According to PBEsol, L12 TiPd3 ([001] axis strained uniaxially by +0.8%) (remark: doubtful) has a DOS within ~0.2 eV of EF of 0.324 states/eV per atom.
At the PBE level, hexagonal close-packed Lu shows a DOS within ~0.2 eV of EF of 1.710 states/eV per atom and a ⟨vF⟩ of 3.045 10⁵ m/s.
According to WC, AlB2-type TiB2 has a DOS within ~0.2 eV of EF of 0.125 states/eV per atom.
At the LDA level, tetragonal NbMo2 (I4/mmm, tetragonal) shows a DOS within ~0.2 eV of EF of 0.509 states/eV per atom, a ⟨vF⟩ of 7.620 10⁵ m/s, a polycrystalline shear modulus in the Voigt-Reuss-Hill approximation of 106.3 GPa, an aggregate Young's modulus Y (VRH) of 280.9 GPa, an elastic stiffness coefficient c11 of 459.0 GPa and an elastic stiffness coefficient c12 of 164.9 GPa.
At the PBEsol level, δ-TiH2 (-3% (001) biaxial strain) shows a DOS within ~0.2 eV of EF of 0.376 states/eV per atom, a ⟨vF⟩ of 2.496 10⁵ m/s, a direction-averaged Drude plasma frequency of 3.103 eV, an in-plane Drude plasma frequency of 3.228 eV, a Drude ħω_p (c-axis component) of 2.837 eV and a ⟨ρλ⟩ (orientational average) of 15.39 10⁻¹⁶ Ω m².
According to PBEsol, LaAu2B2 (I4/mmm) has a DOS within ~0.2 eV of EF of 0.316 states/eV per atom, a direction-averaged Drude plasma frequency of 4.671 eV, an in-plane Drude plasma frequency of 4.479 eV, a Drude ħω_p (c-axis component) of 5.032 eV, a ⟨ρλ⟩ (orientational average) of 15.03 10⁻¹⁶ Ω m² and a (ρλ)_ab of 16.54 10⁻¹⁶ Ω m².
At the PW91 level, ZrWC2 (P-6m2) shows a DOS within ~0.2 eV of EF of 0.171 states/eV per atom and a ⟨vF⟩ of 4.864 10⁵ m/s.
According to PBEsol, TiZrN2 (P-6m2) has a DOS within ~0.2 eV of EF of 0.272 states/eV per atom, a direction-averaged Drude plasma frequency of 4.436 eV, an in-plane Drude plasma frequency of 3.469 eV, a Drude ħω_p (c-axis component) of 5.912 eV, a ⟨ρλ⟩ (orientational average) of 14.24 10⁻¹⁶ Ω m² and a (ρλ)_ab of 23.01 10⁻¹⁶ Ω m².
At the PW91 level, rock-salt TiC (Fm-3m) shows a DOS within ~0.2 eV of EF of 0.149 states/eV per atom.
At the r2SCAN level, B2 PdCu (Pm-3m, cubic) (+3% (110) biaxial strain, out-of-plane dimension fixed) (remark: doubtful) shows a DOS within ~0.2 eV of EF of 0.572 states/eV per atom.
According to PBE, L12 Au3Pd (remark: doubtful) has a DOS within ~0.2 eV of EF of 0.347 states/eV per atom.
At the PBEsol level, hexagonal CaCuSb (P63/mmc, hexagonal) (remark: doubtful) shows a DOS within ~0.2 eV of EF of 0.084 states/eV per atom.
At the LAK level, YNi2P2 (I4/mmm) shows a DOS within ~0.2 eV of EF of 0.284 states/eV per atom.
According to PBE, Ca3GeP (Pm-3m) has a DOS within ~0.2 eV of EF of 0.919 states/eV per atom.
According to r2SCAN, hexagonal NbPt (P63/mmc, hexagonal) (constrained to the NbCu lattice) has a DOS within ~0.2 eV of EF of 0.878 states/eV per atom, a ⟨vF⟩ of 3.885 10⁵ m/s, a direction-averaged Drude plasma frequency of 5.298 eV, an in-plane Drude plasma frequency of 5.095 eV, a Drude ħω_p (c-axis component) of 5.683 eV and a ⟨ρλ⟩ (orientational average) of 8.514 10⁻¹⁶ Ω m².
According to PBE, NiAs-type ZrTe (P63/mmc) has a DOS within ~0.2 eV of EF of 0.393 states/eV per atom.